{"formula": "low-cristobalite SiO2 (101) facet terminated by single silanols at 4.9/nm²", "case": "C atom (in a molecule with no bond to the surface; bonded to 2 H, C and S) of intact adsorbed HexSH, 0.61 nm⁻² coverage", "xc": "PBEsol ΔSCF on r2SCAN+rVV10 geometries", "remark": "its lab check passed, but had no case like this", "C 1s core-electron binding energy (CEBE) from the adsorbate-free substrate's vacuum level on a scale anchored to one measured line [eV]": 290.81}